First-principles data

[DFT (LDA)] TiO2:Si (rutile, 1 Si_Ti in 8 f.u.), (101) film commensurately strained to RuO2, P-1 symmetry, axes in the ideal rutile setting (remark: not checked against measurements): cell parameter a = 4.550 Å, lattice parameter b = 4.430 Å, unit cell parameter c = 2.900 Å, V_cell/Z = 29.23 Å3, maximum deviation from 90° of the angles between lattice vectors = 0.1 degrees